Calculated properties

Task: estimate the rev-vdW-DF2 result for the band of the Si-H stretch of SiH3 bonded to Ge (2 modes per cell) at the reacting site after the step SiH4(g) → SiH3* + H* (at two bonded surface atoms (bare Ge and bare Ge)) on otherwise H-saturated Si(110) surface (cell covering 1.3 square nanometres) (remark: not checked against measurements; the product may have lower forms).
Answer: infrared intensity per cell for polarization perpendicular to the surface 32 km/mol